Computed values

Formula; Symmetry; System; Method; Remark; Result
monoclinic HfO2; -; tungsten-hydrogen pair (W_Hf–H_i), ground-state structure at each charge state q; DD-r2SCAN; "the supercell may bias an open shell's anisotropy; not checked against measurements"; "lowest principal value of the elastic dipole (positive if it expands the crystal) (charge +1, Fermi level at the valence band top) -4.5 eV; middle principal value of the elastic dipole (positive if it expands the crystal) (charge +1, Fermi level at the valence band top) -2.7 eV; highest principal value of the elastic dipole (positive if it expands the crystal) (charge +1, Fermi level at the valence band top) 0.9 eV"
θ-Al2O3; C2/m; F on O's site next to interstitial H, in its lowest form at each charge; DD-r2SCAN; "the pair may not be bound; not checked against measurements"; "lowest principal value of the elastic dipole (positive if it expands the crystal) (charge +2, Fermi level at the valence band top) 0.0 eV; middle principal value of the elastic dipole (positive if it expands the crystal) (charge +2, Fermi level at the valence band top) 8.7 eV; highest principal value of the elastic dipole (positive if it expands the crystal) (charge +2, Fermi level at the valence band top) 9.3 eV"
zinc-blende SiGe; F-43m; Ga on Si's site next to P on Ge's site, an ordered alloy, in its lowest form at each charge; HSE06 hybrid DFT; not checked against measurements; "lowest principal value of the elastic dipole (positive if it expands the crystal) (charge 0) -1.4 eV; middle principal value of the elastic dipole (positive if it expands the crystal) (charge 0) -1.4 eV; highest principal value of the elastic dipole (positive if it expands the crystal) (charge 0) -1.1 eV"
4H-SiC; -; interstitial molybdenum atom, ground-state structure at each charge state q; HSE06 hybrid DFT; not checked against measurements; "lowest principal value of the elastic dipole (positive if it expands the crystal) (charge +1, Fermi level at the valence band top) 10.7 eV; middle principal value of the elastic dipole (positive if it expands the crystal) (charge +1, Fermi level at the valence band top) 25.9 eV; highest principal value of the elastic dipole (positive if it expands the crystal) (charge +1, Fermi level at the valence band top) 25.9 eV"
wurtzite AlN; #186; nickel-for-aluminum substitution, ground-state structure at each charge state q; HSE06 hybrid DFT; not checked against measurements; "lowest principal value of the elastic dipole (positive if it expands the crystal) (charge -2, Fermi level at the valence band top) -4.2 eV; middle principal value of the elastic dipole (positive if it expands the crystal) (charge -2, Fermi level at the valence band top) 15.1 eV; highest principal value of the elastic dipole (positive if it expands the crystal) (charge -2, Fermi level at the valence band top) 15.1 eV"
beta-Si3N4; -; magnesium-vacancy pair (Mg_Si–V_N), ground-state structure at each charge state q; r2SCAN meta-GGA; "the supercell may bias an open shell's anisotropy; not checked against measurements"; "lowest principal value of the elastic dipole (positive if it expands the crystal) (charge -2, Fermi level at the valence band top) 5.2 eV; middle principal value of the elastic dipole (positive if it expands the crystal) (charge -2, Fermi level at the valence band top) 13.3 eV; highest principal value of the elastic dipole (positive if it expands the crystal) (charge -2, Fermi level at the valence band top) 17.0 eV"
diamond (C); -; interstitial antimony atom, at the energy minimum of the migration path; r2SCAN meta-GGA; "a rival form or path lies close; this method missed its lab check"; "lowest principal value of the elastic dipole (positive if it expands the crystal) (charge 0) 62.4 eV; middle principal value of the elastic dipole (positive if it expands the crystal) (charge 0) 66.1 eV; highest principal value of the elastic dipole (positive if it expands the crystal) (charge 0) 114.3 eV"
HfZrO4; #7; interstitial copper atom, ordered phase of the alloy, lowest-energy point on the hopping path; r2SCAN meta-GGA; "a rival form or path lies close; not checked against measurements"; "lowest principal value of the elastic dipole (positive if it expands the crystal) (charge +1, Fermi level at the valence band top) 9.5 eV; middle principal value of the elastic dipole (positive if it expands the crystal) (charge +1, Fermi level at the valence band top) 10.4 eV; highest principal value of the elastic dipole (positive if it expands the crystal) (charge +1, Fermi level at the valence band top) 15.5 eV"
wurtzite GaN; -; germanium-vacancy pair (Ge_Ga–V_N), ground-state structure at each charge state q; DD-r2SCAN; "the pair may not be bound; not checked against measurements"; "lowest principal value of the elastic dipole (positive if it expands the crystal) (charge +2, Fermi level at the valence band top) -1.4 eV; middle principal value of the elastic dipole (positive if it expands the crystal) (charge +2, Fermi level at the valence band top) 2.6 eV; highest principal value of the elastic dipole (positive if it expands the crystal) (charge +2, Fermi level at the valence band top) 3.8 eV"
FeSi-type CoSi; -; cadmium-for-cobalt substitution; r2SCAN meta-GGA; not checked against measurements; "lowest principal value of the elastic dipole (positive if it expands the crystal) 16.9 eV; middle principal value of the elastic dipole (positive if it expands the crystal) 16.9 eV; highest principal value of the elastic dipole (positive if it expands the crystal) 22.0 eV"
α-quartz SiO2; #154; arsenic-hydrogen pair (As_Si–H_i), ground-state structure at each charge state q; HSE06 hybrid DFT; not checked against measurements; "lowest principal value of the elastic dipole (positive if it expands the crystal) (charge 0) 0.0 eV; middle principal value of the elastic dipole (positive if it expands the crystal) (charge 0) 4.1 eV; highest principal value of the elastic dipole (positive if it expands the crystal) (charge 0) 10.3 eV"
monoclinic Ga2O3; -; interstitial chlorine atom, at the energy minimum of the migration path; DFT (PBEsol); "a rival form or path lies close; not checked against measurements"; "lowest principal value of the elastic dipole (positive if it expands the crystal) (charge +1, Fermi level at the valence band top) 13.8 eV; middle principal value of the elastic dipole (positive if it expands the crystal) (charge +1, Fermi level at the valence band top) 16.8 eV; highest principal value of the elastic dipole (positive if it expands the crystal) (charge +1, Fermi level at the valence band top) 34.0 eV"
hcp Ru; -; substitutional aluminum; r2SCAN meta-GGA; the same calculation in PBEsol missed its lab check; "lowest principal value of the elastic dipole (positive if it expands the crystal) 0.2 eV; middle principal value of the elastic dipole (positive if it expands the crystal) 0.2 eV; highest principal value of the elastic dipole (positive if it expands the crystal) 3.9 eV"
monoclinic ZrO2; #14; nitrogen-vacancy pair (N_O–V_O), ground-state structure at each charge state q; r2SCAN meta-GGA; not checked against measurements; "lowest principal value of the elastic dipole (positive if it expands the crystal) (charge +1, Fermi level at the valence band top) -2.7 eV; middle principal value of the elastic dipole (positive if it expands the crystal) (charge +1, Fermi level at the valence band top) 2.4 eV; highest principal value of the elastic dipole (positive if it expands the crystal) (charge +1, Fermi level at the valence band top) 3.1 eV"
zinc-blende InP; F-43m; interstitial Cl, in the lowest form on its migration path; r2SCAN meta-GGA; this method missed its lab check; "lowest principal value of the elastic dipole (positive if it expands the crystal) (charge +1, Fermi level at the valence band top) 6.3 eV; middle principal value of the elastic dipole (positive if it expands the crystal) (charge +1, Fermi level at the valence band top) 7.3 eV; highest principal value of the elastic dipole (positive if it expands the crystal) (charge +1, Fermi level at the valence band top) 19.7 eV"
CuAu-I ordered InGaAs2; #115; tungsten-for-gallium substitution, alloy with ordered site occupancies, energetically preferred defect structure taken separately for each charge; r2SCAN meta-GGA; not checked against measurements; "lowest principal value of the elastic dipole (positive if it expands the crystal) (charge +1, Fermi level at the valence band top) -0.1 eV; middle principal value of the elastic dipole (positive if it expands the crystal) (charge +1, Fermi level at the valence band top) 2.9 eV; highest principal value of the elastic dipole (positive if it expands the crystal) (charge +1, Fermi level at the valence band top) 2.9 eV"
diamond cubic Si; Fd-3m; C on Si's site next to N on Si's site, in its lowest form at each charge; HSE06 hybrid DFT; -; "lowest principal value of the elastic dipole (positive if it expands the crystal) (charge -1, Fermi level at the valence band top) -33.0 eV; middle principal value of the elastic dipole (positive if it expands the crystal) (charge -1, Fermi level at the valence band top) -33.0 eV; highest principal value of the elastic dipole (positive if it expands the crystal) (charge -1, Fermi level at the valence band top) -3.6 eV"
InGaZnO4; #10; interstitial calcium atom, ordered-cation model, at the energy minimum of the migration pathway; DFT (PBEsol); "a rival form or path lies close; not checked against measurements"; "lowest principal value of the elastic dipole (positive if it expands the crystal) (charge +2, Fermi level at the valence band top) 15.5 eV; middle principal value of the elastic dipole (positive if it expands the crystal) (charge +2, Fermi level at the valence band top) 25.1 eV; highest principal value of the elastic dipole (positive if it expands the crystal) (charge +2, Fermi level at the valence band top) 40.7 eV"
wurtzite ZnO; -; interstitial silver atom, at the energy minimum of the migration path; HSE06 hybrid DFT; "a rival form or path lies close; not checked against measurements"; "lowest principal value of the elastic dipole (positive if it expands the crystal) (charge +1, Fermi level at the valence band top) 16.6 eV; middle principal value of the elastic dipole (positive if it expands the crystal) (charge +1, Fermi level at the valence band top) 16.8 eV; highest principal value of the elastic dipole (positive if it expands the crystal) (charge +1, Fermi level at the valence band top) 18.3 eV"
ZrSiO4; I41/amd; F on O's site next to interstitial H, in its lowest form at each charge; r2SCAN meta-GGA; "the supercell may bias an open shell's anisotropy; not checked against measurements"; "lowest principal value of the elastic dipole (positive if it expands the crystal) (charge -1, Fermi level at the valence band top) 4.4 eV; middle principal value of the elastic dipole (positive if it expands the crystal) (charge -1, Fermi level at the valence band top) 6.6 eV; highest principal value of the elastic dipole (positive if it expands the crystal) (charge -1, Fermi level at the valence band top) 14.7 eV"
rutile GeO2; #136; ruthenium-for-germanium substitution, ground-state structure at each charge state q; DD-r2SCAN; "the supercell may bias an open shell's anisotropy; not checked against measurements"; "lowest principal value of the elastic dipole (positive if it expands the crystal) (charge +1, Fermi level at the valence band top) 4.8 eV; middle principal value of the elastic dipole (positive if it expands the crystal) (charge +1, Fermi level at the valence band top) 8.8 eV; highest principal value of the elastic dipole (positive if it expands the crystal) (charge +1, Fermi level at the valence band top) 10.3 eV"
zinc-blende GaP; -; chlorine-for-phosphorus substitution, ground-state structure at each charge state q; HSE06 hybrid DFT; not checked against measurements; "lowest principal value of the elastic dipole (positive if it expands the crystal) (charge 0) -7.8 eV; middle principal value of the elastic dipole (positive if it expands the crystal) (charge 0) 5.4 eV; highest principal value of the elastic dipole (positive if it expands the crystal) (charge 0) 10.4 eV"
bixbyite In2O3; -; osmium-for-indium substitution, ground-state structure at each charge state q; HSE06 hybrid DFT; "the supercell may bias an open shell's anisotropy; not checked against measurements"; "lowest principal value of the elastic dipole (positive if it expands the crystal) (charge +3, Fermi level at the valence band top) -0.1 eV; middle principal value of the elastic dipole (positive if it expands the crystal) (charge +3, Fermi level at the valence band top) 0.0 eV; highest principal value of the elastic dipole (positive if it expands the crystal) (charge +3, Fermi level at the valence band top) 1.9 eV"
sinoite (Si2N2O); -; manganese-for-silicon substitution, ground-state structure at each charge state q; DD-r2SCAN; "the supercell may bias an open shell's anisotropy; not checked against measurements"; "lowest principal value of the elastic dipole (positive if it expands the crystal) (charge 0) 0.4 eV; middle principal value of the elastic dipole (positive if it expands the crystal) (charge 0) 2.4 eV; highest principal value of the elastic dipole (positive if it expands the crystal) (charge 0) 9.2 eV"